Compound  Space group  System  Theory  Remark  Result
amorphous Ga-Zn oxide (Ga:Zn = 5:1)  -  O atom (of a hydroxyl; neighbours Ga at 1.89 Å (which has 4 O), Ga at 1.94 Å (4 O); H at 0.968 Å; 0.97 Å from the defect) at interstitial H (charge +1; as a hydroxyl; nearest metals Ga at 2.5 Å, Ga at 2.6 Å, Ga at 3.1 Å, Ga at 3.4 Å and Ga at 3.5 Å)  r²SCAN with half a core hole  such values missed their lab check; a learned potential made the glass  change in oxygen K-edge X-ray absorption onset energy from that of the same atom without the defect 3.08 eV; O K-edge absorption centroid shift relative to the same atom without the defect 1.67 eV
the gas-phase ion-pair formation e⁻ + ZrCl3(hmds) → ZrCl3⁻ + hmds⁺ (rearranged) + e⁻  -  hmds: bis(trimethylsilyl)amido  PBE0-D3(BJ)//ωB97X-D3(BJ)  not checked against measurements; a ground state's spin is unsure  0 K thermochemical limit for the reaction 8.91 eV
hexagonal lanthanum(III) oxide  -  (Zr_La + N_O) complex, charge state -2, at the O site with 6 La neighbors at 2.73 Å  r2SCAN  such values missed their lab check  average change in oxygen 1s binding energy from its perfect-crystal value for 2 atoms 2.3 Å from the defect center (initial-state approximation) -0.01 eV; average change in oxygen 1s binding energy from its perfect-crystal value for 2 atoms 3.3 Å from the defect center (initial-state approximation) -0.26 eV; initial-state O 1s core-level binding energy shift relative to the pristine crystal, averaged over 2 atoms at 3.5 Å from the defect center (lower value of 2 inequivalent site types at that distance) -0.36 eV; initial-state O 1s core-level binding energy shift relative to the pristine crystal for an atom 3.5 Å from the defect center (higher value of 2 inequivalent site types at that distance) -0.25 eV; O 1s binding energy shift relative to defect-free bulk in the initial-state approximation (single atom 3.6 Å from the defect centre) -0.19 eV; average change in oxygen 1s binding energy from its perfect-crystal value for 2 atoms 4.3 Å from the defect center (initial-state approximation) -0.18 eV
α-quartz SiO2  P3221  Tc on Si's site, net spin 3 μB at charge -2 and 4 μB at charge -3, in a metastable form at charge -2  r2SCAN  an unsure charge correction; such barriers missed their lab check, and real ones can be far lower  classical thermal barrier for electron capture from the 1D configuration-coordinate model, starting charge state -2 0.29 eV; Marcus barrier for electron capture in charge state -2 0.29 eV
amorphous InGaZnO4 (cooled at 3 K/ps)  -  O vacancy holding two H (charge +2)  r2SCAN  not checked against measurements; a learned potential made the glass; without the cell's charged background, about 0.2 eV higher per unit of positive charge; with the core hole its sign may differ; some sites include a lasting rearrangement of the glass  initial-state ΔEB(O 1s) (mean for non-hydroxyl O within 4 Å of the defect, referenced to the same atoms in the defect-free cell, averaged over 8 sites) 0.16 eV; ΔBE(O 1s) (initial state, with defect minus without for the same atoms, mean over non-OH O at r ≤ 4 Å from the defect, min over 8 sites) 0.02 eV; maximum over 8 defect sites of the mean initial-state O 1s core-level binding-energy shift of non-hydroxyl O atoms within 4 Å of the defect, relative to the same atoms without the defect 0.24 eV
subsurface F migration toward the Si-terminated (112) surface of tetragonal-phase MoSi2  -  F_sub → F_ads between lowest-energy sites, starting depth ≤ 2.15 Å, weakest-bound of 8 adatoms per cell (9.7 nm⁻²), the rest coadsorbed  rev-vdW-DF2 + harmonic transition-state theory  not checked against measurements; a whole plane shifted sideways, so it may depend on the slab's size; a lower route may have been missed; rough, as the saddle is mainly a motion of other atoms  log₁₀ rate constant (s⁻¹) at 200 °C 6.2; log₁₀ rate constant (s⁻¹) at 300 °C 7.4; log₁₀ rate constant (s⁻¹) at 400 °C 8.2
O on N's site with added H near the interface of pseudomorphic Al0.25Ga0.75N on GaN(0001)  -  3.4 Å into the Al0.25Ga0.75N from interface 1, the Ga face, (0001), of GaN against Al0.25Ga0.75N  HSE06  one site in one model  total spin magnetisation in charge state +1 1 Bohr magnetons; largest Hirshfeld atomic magnetic moment, on Ga, in charge state +1 0.24 Bohr magnetons
ZrSiO4  I41/amd  Cl migration by the interstitial mechanism, path: the lowest for long-range travel along one line, charge +1  r2SCAN  not checked against measurements  diffusion energy barrier 0.27 eV